Computed values

Q: What does HSE06 ΔSCF on r2SCAN+rVV10 geometries give for a surface Zn atom (bonded to 3 O, and to N of the adsorbate; 0.1 Å below the adsorbate-free surface's top heavy atom) beside the adsorbed product of the step SiH(NMe2)3 → SiH(NMe2)2* + NMe2* on adsorbate-free wurtzite-type ZnO(10-10) (surface coverage 0.75 nm⁻²) (remark: its lab check passed, but had no case like this; its calibration, in a metal, may not carry over; the product may have lower forms)?
A: The core-level Zn 2p3/2 binding energy (from the vacuum level of the adsorbate-free surface, calibrated to one measured line) is 1027.30 eV.

Task: estimate the DD-r2SCAN result for a Cu dopant on a Ti site in antiferrodistortive STO (total magnetization (μB): 1 for q = 0, 2 for q = -1, metastable minimum for q = 0) (remark: may be a broken-symmetry spin state; the carrier changes its orbital on the way; depends on the cell's size; may include a distortion of the host itself; from an extrapolated curve; such barriers missed their lab check, and real ones can be far lower).
Answer: classical capture barrier from the configuration-coordinate curves (electron capture at charge 0) 1.09 eV and classical capture barrier from the configuration-coordinate curves (hole capture at charge -1) 0.08 eV

Q: What does r²SCAN give for a threefold-coordinated Ge atom with one dangling bond and three Ge neighbours, near the interface between GeO2 and Ge(001) (1.5 Å into the Ge from interface 2, total charge 0, reaction: Ge-H + H2O → Ge-OH + H2) (remark: one path at one site in one model; not checked against measurements)?
A: The energy of the initial state relative to the neutral passivated site alone and H2O in the gas is -0.20 eV and the energy of the transition state relative to the neutral passivated site alone and H2O in the gas is 1.66 eV.

Q: What does rev-vdW-DF2//r2SCAN+rVV10 give for initially clean GaN(10-10) with 2.0 adsorbed HBr molecules per nm² (surface unit cell of 0.99 nm²)?
A: The shift of the vacuum level from the unmodified surface (against the potential deep in the slab) is 0.68 eV.

Task: estimate the HSE06 + transition-state theory with r2SCAN prefactors result for fluorine interstitial (F_i) in amorphous Ga-Zn oxide with Ga:Zn = 2:1 (averaged over sites) (remark: a learned potential made the glass; not checked against measurements; a lower hop is often missed; one hop doesn't show how mobile it is; leaves out hops that are too fast for the theory, which lowers the mean).
Answer: log10 of the lowest-barrier hop's rate per second (charge -1, F moves to another place, at 100 °C) 2.4, log10 of the lowest-barrier hop's rate per second (charge -1, F moves to another place, at 250 °C) 5.3 and log10 of the lowest-barrier hop's rate per second (charge -1, F moves to another place, at 400 °C) 6.9

Task: estimate the r2SCAN+rVV10 result for a shorted capacitor of polar (Pca21) ZrO2 (111) between Au(111) electrodes (6 cation planes thick, fcc Au strained to fit the film, abrupt single-domain model, polarization counted from cubic fluorite) (remark: not checked against measurements; the electrode is strained by up to 6.8%; an electrode reconstructed).
Answer: out-of-plane polarization in the film's middle as a share of the bulk's 89 %

Task: estimate the HISS result for an interstitial O atom close to the interface of amorphous HfO2 with single-layer WS2 (0.1 Å into the monolayer WS2 from interface 1, bonded to 1 S at charge 0, bonded to 1 H + 1 Hf at charge -2) (remark: one site in one model; a metastable level in HSE06; the same calculation in HSE06 missed its lab check).
Answer: transition level above valence band of monolayer WS2 (0/-1) 2.04 eV

Q: What does r2SCAN+rVV10 give for a free-standing (111) slab of polar orthorhombic (Pca21) HfO2 with 5 cation layers (polar c axis, 2 O replaced with F (2 F per O) on each face of a 45 Å² surface cell) (remark: not checked against measurements; includes the effect of the field from its faces' net charge)?
A: The excess energy per surface area (mean of both faces, relative to the crystal and free HF and H2O at 0 K) is 0.168 J/m².

Q: What does r2SCAN+rVV10 give for the etch step (*Ge)(*Si)(*SiH)GeH + H2O(g) → (*Ge)(*SiH)GeH(OH) + *SiH (H2O breaking the Ge-Si back bond) on (2×1) Si0.5Ge0.5(100) with one hydrogen atom chemisorbed on each atom of the surface dimers (at the Ge initially bonded to H (1.54 Å), Si (2.40 Å), Si (2.46 Å) and Ge (2.44 Å), breaking its 2.40 Å bond, 1.22 nm² cell) (remark: one random arrangement of the alloy)?
A: The zero-point correction to the activation barrier (from the adsorbed state) is -0.07 eV, the zero-point correction to the transition-state energy (relative to the separated reactants) is -0.02 eV, the zero-point correction to the adsorption energy before reaction is 0.05 eV and the zero-point correction to the reaction energy (from the separated reactants to the product) is -0.01 eV.

Task: estimate the r²SCAN result for B bound to the C vacancy in tantalum hemicarbide (space group P-3m1) (B coordination: 6 Ta, incl. E_f(V_C) vs. elemental C, B source: B2H6, H2 released) (remark: not checked against measurements).
Answer: solution energy (without zero-point energy) 0.72 eV and solution energy (with zero-point energy) 0.41 eV

Task: estimate the r2SCAN-D4//ωB97X-D3(BJ) result for gaseous Cr(CO)4(SMe2) (name: tetracarbonyl(dimethyl sulfide)chromium) (remark: not checked against measurements; the double hybrid and the other functionals disagree).
Answer: vertical ionization energy 7.46 eV

Q: What does TASK on r2SCAN+rVV10 geometries give for HfS2 (P-3m1) with Ta on 11.1% of the Hf sites (1.7×10²¹ cm⁻³) (bulk layered crystal, periodic array of neutral dopants, at the undoped r2SCAN+rVV10 lattice, no spin-orbit coupling) (remark: not checked against measurements; its carriers are neither clearly free nor bound)?
A: The shift of the valence band edge on doping (aligned at the host's cores) is -0.019 eV, the spectral weight kept by the valence band edge is 100 %, the share of the valence band edge on Ta is 0.2 % and the spin splitting of the valence band edge (minority minus majority) is -0.006 eV.

Q: What does LDA give for a bilayer of WSiGeN4 (N-Si-N-W-N-Ge-N from the bottom) on WSiGeN4 (N-Ge-N-W-N-Si-N from the bottom) in AbBcBbA BaAcAaB stacking (stacking written from the bottom layer up, anion sites capitalized) (remark: not checked against measurements)?
A: The valence band maximum relative to the vacuum above is -5.631 eV and the conduction band minimum relative to the vacuum above is -4.033 eV.

Q: What does HSE give for H interstitial near the amorphous Al2O3/amorphous SiO2 interface (depth of 1.5 Å in amorphous Al2O3 from interface 1, 1 O neighbor(s) in charge state +1, 2 Al neighbor(s) in charge state -1) (remark: one site in one model; a metastable level; the H stays a proton, with its electrons on the stack's own atoms; its depth differs with its charge; this method missed its lab check)?
A: The transition level above valence band of amorphous SiO2 (0/-1) is 2.76 eV and the transition level below conduction band of amorphous SiO2 (0/-1) is 4.71 eV.

Task: estimate the ωB97X-D3(BJ) result for the metathesis reaction TiBr4 + TiCl4 → TiBr3Cl + TiBrCl3 in the gas phase.
Answer: Ti-Br distance (reacting bond in the first reactant) 2.30 Å, Ti-Br Mayer bond order (reacting bond in the first reactant) 1.24, Hirshfeld charge on the Ti in the first reactant 0.30 e, Ti-Cl distance (reacting bond in the second reactant) 2.16 Å, Ti-Cl Mayer bond order (reacting bond in the second reactant) 1.20 and Hirshfeld charge on the Ti in the second reactant 0.42 e

Q: What does r2SCAN+rVV10 with PBEsol's Born charges and ε∞ give for perovskite-phase SrTiO3 with Ca occupying 4 of the Sr sites and Zr occupying 4 of the Ti sites in 8 formula units (1 SQS cell, unstressed, sp. gr. P1, apc ≤ bpc ≤ cpc, monodomain, 0 K, const. strain) (remark: this method missed its lab check; the perovskite cell's tilts and polarity may come from its cation order; seems to include a switch that may be irreversible; the cell is polar, so this may be a frozen ferroelectric's response; omits the quantum motion that keeps real SrTiO3 non-polar)?
A: The permittivity between fields of ±1 MV/cm (along a) is 96.8, the polarization induced by 1 MV/cm (along a, in the stiffer sense) is 5.86 μC/cm², the energy density stored at 1 MV/cm (along a, in the stiffer sense) is 2.63 J/cm³, the polarization induced by 1 MV/cm (along a, in the softer sense) is 11.11 μC/cm² and the energy density stored at 1 MV/cm (along a, in the softer sense) is 3.48 J/cm³.

Task: estimate the r2SCAN+rVV10 result for a short-circuited Pt(111)/wurtzite AlN(0001)/Pt(111) capacitor (8 cation planes thick, fcc Pt strained to fit the film, single domain, with 1/3 O added for each outermost cation at its top interface, polarized toward the top interface, planes counted from the interface that the polarization points away from) (remark: not checked against measurements; an electrode reconstructed; an interface reacted).
Answer: density of states at the Fermi level in cation plane 7 0.00095 per eV per cation and density of states at the Fermi level in cation plane 8 0.0094 per eV per cation

Task: estimate the ωB97M-V//ωB97X-D3(BJ) result for the gas-phase silylation WO2Cl2 + SiH2Cl2 → WO2(SiHCl2)Cl + HCl (remark: not checked against measurements).
Answer: reaction enthalpy at 298 K 118.4 kJ/mol, Gibbs energy of reaction at 100 °C and 1 bar 123.1 kJ/mol, Gibbs energy of reaction at 200 °C and 1 bar 125.4 kJ/mol, Gibbs energy of reaction at 300 °C and 1 bar 127.6 kJ/mol and Gibbs energy of reaction at 400 °C and 1 bar 129.9 kJ/mol

Task: estimate the r²SCAN result for an In dopant on a N site in tungsten mononitride (space group Pm-3m).
Answer: Bader charge of In 0.93 e, magnetic moment of In 0 μB, relaxation volume 13.0 Å³, shortest In-N distance 2.20 Å and shortest In-W distance 2.75 Å

Task: estimate the r2SCAN+rVV10 on rescaled r2SCAN geometries result for interstitial C in NiSi2 (space group Fm-3m) (most stable site, C next to 3 Si and 1 Ni, C taken from CH4 with release of H2) (remark: not checked against measurements).
Answer: solution energy (without zero-point energy) 4.72 eV and solution energy (with zero-point energy from r2SCAN) 4.18 eV

Task: estimate the r²SCAN result for pentamolybdenum trisilicide (space group I4/mcm) (W5Si3-type crystal, [110] tensile test, cell otherwise free to relax) (remark: past the first instability in r2SCAN).
Answer: strain energy (at 12.5% tensile strain) 175.9 meV/atom, strain energy (at 15% tensile strain) 232.5 meV/atom, strain energy (at 17.5% tensile strain) 290.2 meV/atom, strain energy (at 20% tensile strain) 347.4 meV/atom and strain energy (at 22.5% tensile strain) 402.9 meV/atom

Task: estimate the r2SCAN on r2SCAN+rVV10 geometries result for the reaction Se-Se + H2O → Se-OH + H-Se of one molecule with one Se-Se bond in As2Se3 (amorphous) (min. found across such bonds) (remark: barely checked against measurements; a learned potential made the glass; probably about 0.2 eV too low, to judge by coupled cluster on molecules).
Answer: transition-state energy (relative to the free gas and the empty glass) 1.34 eV

Q: What does DD-PBE0 on HSE06 geometries give for a Ti dopant on a Zr site next to an O vacancy in monoclinic zirconium dioxide (space group P21/c) (charge -1, spin 1/2, on the O site with 3 Zr at a mean 2.09 Å, about C1 symmetry, nucleus: Zr with 6 O at 2.04 to 2.29 Å, 3.85 Å from the atom with the most spin) (remark: not checked against measurements; the sign means little, as η is near 1)?
A: The quadrupole coupling eQVzz/h of ⁹¹Zr is 38.9 MHz.

Q: What does PBEsol ΔSCF on r2SCAN+rVV10 geometries give for an O atom (bonded to C and Ti) of intact adsorbed Ti(OMe)4 on Ir(111), with a quarter layer of O in fcc hollows (2×2) (coverage 0.98 per nm²) (remark: not checked against measurements; a bond of the surface opens)?
A: The core-level O 1s binding-energy shift (relative to O bonded to C and Ti in gaseous Ti(OMe)4, after adding the adsorbate-free surface's work function) is 0.14 eV.

Q: What does RPBE give for a single Ta adatom on bare RuAl(110) (remark: the same calculation in r2SCAN+rVV10 missed its lab check on barriers)?
A: The hopping diffusion barrier in the easiest direction is 1.574 eV.

Task: estimate the HSE result for a Ge dopant on an Al site next to a Ge dopant on an Al site in sapphire (aluminum oxide) (charge -1, spin 1/2, about C1 symmetry, nucleus: O with 3 Al at 1.83 to 1.94 Å and 1 Ge at 2.05 Å, 2.05 Å from the atom with the most spin) (remark: this charge is never the stable one).
Answer: net p spin on the atom (in its PAW sphere) 0.096 electrons

Task: estimate the HSE result for B-site zinc with a neighboring hydrogen adatom in a substrate-free single layer of h-BN.
Answer: most stable charge with Fermi level in mid gap 0.00 e, highest stable charge 0.00 e and lowest stable charge -1 e

Q: What does GGA-PBEsol give for the Sn-decorated bcc Mo Σ11(332)[1-10] symmetric tilt GB (solute coverage 1.07 atoms/nm²) (remark: the same calculation in r2SCAN missed its lab check)?
A: The segregation energy from its most stable site in bulk Mo (negative if bound) (most stable site) is -0.76 eV.

Q: What does HSE give for a Rh dopant on a Hf site in HZO (space group Pc) (polar orthorhombic phase, Hf and Zr in alternate (001) planes, charge -2, spin 1/2, about C1 symmetry, nucleus: O with 1 Hf at 2.13 Å, 1 Rh at 2.13 Å and 2 Zr at 2.15 to 2.22 Å, 2.13 Å from the atom with the most spin)?
A: The principal ¹⁷O hyperfine value (smallest in size) is -8.47 MHz, the principal ¹⁷O hyperfine value (middle in size) is -8.73 MHz, the principal ¹⁷O hyperfine value (largest in size) is -13.6 MHz and the core-polarization part of the isotropic ¹⁷O hyperfine coupling is 0.53 MHz.

Q: What does r2SCAN+rVV10 give for the band of the skeletal bend at C bonded to O, Ru and W (mixed with the skeletal bend at C bonded to O and W; skeletal bend at W bonded to four C and four Ru; the higher in wavenumber of 2 such; one mode per cell) at the reacting site after the step W(CO)5* → W(CO)4* + CO* (earlier: W(CO)6 dissociates at its bond to CO) on clean Ru(0001) surface (1.0 nm² supercell) (remark: not checked against measurements; the product may have lower forms)?
A: The infrared intensity (per cell, field normal to the surface) is 0.2 km/mol.

Q: What does optB88-vdW//rev-vdW-DF2 give for Pt(CH3)2(CO)2/PtSi(011) (b < a < c setting, Si-terminated) with 5.7 I/nm² preadsorbed (1.58 nm² surface supercell) (remark: a rough estimate, and no saddle)?
A: The energy to press the molecule through the layer, relative to the gas is 0.77 eV.

Q: What does r2SCAN+rVV10 give for the band of the O-H stretch of weakly hydrogen-bonded OH bonded to Si (the lower in wavenumber of 2 such; 2 modes per cell) at the reacting site before the step O-H* + SiMe3(NEt2) → O-SiMe2(NEt2)* + CH4 on α-cristobalite SiO2(101) surface with 4.9 single silanol groups per nm² (1.6 nm² supercell) (remark: such values missed their lab check in r2SCAN+rVV10; rough for a hydrogen-bonded group)?
A: The anharmonic wavenumber (Morse estimate) is 3499 cm-1.